Computed values

Formula & Symmetry & Theory & E$_f$ [eV atom⁻¹] \\
\hline
Sr$_2$U$_3$S$_8$ & C2/m & r²SCAN+rVV10 & -1.95 \\
TlGdAgTe$_3$ & Cmcm & r²SCAN+rVV10 & -0.78 \\
Nb$_8$In & I4/mmm & r2SCAN & -0.01 \\
KTlCu$_2$F$_6$ & I422 & r²SCAN+U & -2.17 \\
PtInGa$_4$ & P2$_1$/m & r2SCAN & -0.25 \\
Ba$_2$Sn$_2$Sb$_2$As & C2/m & r²SCAN+rVV10 & -0.73 \\
KPb$_2$CeBr$_8$ & P2/m & r²SCAN+U & -1.59 \\
Ac$_3$NiGa$_2$O$_9$ & P$\bar{3}$m1 & r²SCAN+U & -2.84 \\
YCoIr & Imma & r2SCAN & -0.57 \\
Y$_3$AgS & Pnma & r²SCAN+rVV10 & -1.03 \\
Ca$_2$Zn$_7$ & R$\bar{3}$m & r2SCAN & -0.28 \\
antiperovskite Fe3AgN & - & r2SCAN & 0.04 \\
HfTa4Ir5 & P4/mmm & r2SCAN & -0.68 \\
HgZn(SCN)4 & I-4 & r2SCAN & 0.09 \\
RbAgRhCl6 & P312 & r²SCAN+rVV10 & -1.08 \\
PtAu$_{14}$Sn & Amm2 & r2SCAN & -0.01 \\
Rb2KYF6 & P21/c & r2SCAN & -3.58 \\
Ag$_8$Zn$_2$Ga & C2/m & r2SCAN & -0.01 \\
Co$_3$Al$_3$Si$_4$ & Im$\bar{3}$m & r2SCAN & -0.35 \\
potassium metaarsenate & P$\bar{1}$ & r2SCAN & -1.67 \\
Ag2HgRuF8 & P2/m & r2SCAN & -1.64 \\
LiMgHf$_2$Rh$_4$ & R$\bar{3}$m & r2SCAN & -0.82 \\
Y3Co8 & Im-3m & r2SCAN & -0.14 \\
K(NH$_3$)OH & C2/m & r²SCAN+rVV10 & -0.83 \\
C$_6$H$_6$MnN$_4$S$_2$ & P2$_1$/c & r²SCAN+rVV10 & -0.05 \\
Ba4Sr4Cu5Co3O24 & P1 & r²SCAN+U & -1.67 \\
BaWN3 & P2 & r2SCAN & -0.74 \\
EuHfRh2 & P4/mmm & r2SCAN & -0.75 \\
Mg3Ti3In2 & Pm & r2SCAN & -0.10 \\
SnGeS$_2$ & Pmc2$_1$ & r²SCAN+rVV10 & -0.39 \\
Ag$_3$Au$_2$Ga$_3$ & Cmcm & r2SCAN & -0.07 \\
K$_3$MnNp$_2$Te$_6$ & C2/m & r²SCAN+rVV10 & -1.19 \\